formula; space group; theory; result
CsAgRuBr₆; P312; PET-OMat-S (machine-learned potential); "elastic constant C44 3.94 GPa; highest zone-centre vibration of the computed cell 222.6 cm⁻¹; Poisson's ratio (Hill average) 0.356; longitudinal speed of sound in a polycrystal 1.986 km/s; transverse speed of sound in a polycrystal 0.940 km/s; elastic Debye temperature 92.77 K"
Ru4AuAl5; P4/mmm; PET-OMat-S (machine-learned potential); "elastic constant C44 88.71 GPa; Poisson's ratio (Hill average) 0.285; longitudinal speed of sound in a polycrystal 5.786 km/s; transverse speed of sound in a polycrystal 3.171 km/s; elastic Debye temperature 436.2 K"
TiTa₅Al₂C₄; P-3m1; PET-MAD-S 1.6 (machine-learned potential); "elastic constant C44 141.6 GPa; Poisson's ratio (Hill average) 0.215"
AgCuIn₂Te₄; I-42m; PET-OMat-S (machine-learned potential); "elastic constant C44 22.21 GPa; highest zone-centre vibration of the computed cell 164.3 cm⁻¹; Poisson's ratio (Hill average) 0.329; longitudinal speed of sound in a polycrystal 3.245 km/s; transverse speed of sound in a polycrystal 1.639 km/s; elastic Debye temperature 170.5 K"
Cd₄AlGa₃Bi₄Te₄; R3m; SevenNet-0 (machine-learned potential); "elastic constant C44 8.61 GPa; highest zone-centre vibration of the computed cell 246.9 cm⁻¹; energy of mixing from CdGaBiTe and CdAlBiTe in the R3m structure -0.807 meV/atom; Poisson's ratio (Hill average) 0.362; longitudinal speed of sound in a polycrystal 2.779 km/s; transverse speed of sound in a polycrystal 1.294 km/s"
HfNi₆Si₆; P6/mmm; SevenNet-0 (machine-learned potential); "elastic constant C44 54.09 GPa; Poisson's ratio (Hill average) 0.352; longitudinal speed of sound in a polycrystal 5.950 km/s; transverse speed of sound in a polycrystal 2.841 km/s; elastic Debye temperature 413.2 K"
MnFe3; I4/mmm; MEAM (force field); "elastic constant C44 69.25 GPa; Poisson's ratio (Hill average) 0.370; longitudinal speed of sound in a polycrystal 5.258 km/s; transverse speed of sound in a polycrystal 2.386 km/s; elastic Debye temperature 350.5 K"
ZrGeO₄; I4₁/amd; r²SCAN; "elastic constant C44 91.63 GPa; Poisson's ratio (Hill average) 0.314; longitudinal speed of sound in a polycrystal 7.895 km/s; transverse speed of sound in a polycrystal 4.115 km/s; elastic Debye temperature 602.0 K"
CuTiGe; P6₃mc; PET-OMAD-S (machine-learned potential); "elastic constant C44 82.71 GPa; Poisson's ratio (Hill average) 0.264; longitudinal speed of sound in a polycrystal 5.709 km/s; transverse speed of sound in a polycrystal 3.232 km/s; elastic Debye temperature 442.9 K"
BaCu₂In; R-3m; PET-OMat-S (machine-learned potential); "elastic constant C44 9.36 GPa; Poisson's ratio (Hill average) 0.347; longitudinal speed of sound in a polycrystal 3.218 km/s; transverse speed of sound in a polycrystal 1.556 km/s; elastic Debye temperature 177.3 K"
ZrPtCuAl; F-43m; GGA-PBEsol; "elastic constant C44 41.78 GPa; Poisson's ratio (Hill average) 0.416; longitudinal speed of sound in a polycrystal 4.576 km/s; transverse speed of sound in a polycrystal 1.736 km/s; elastic Debye temperature 234.3 K"
Hf3FeRh2; P4/mmm; PET-OMat-S (machine-learned potential); "elastic constant C44 57.82 GPa; Poisson's ratio (Hill average) 0.352; longitudinal speed of sound in a polycrystal 4.351 km/s; transverse speed of sound in a polycrystal 2.079 km/s; elastic Debye temperature 272.1 K"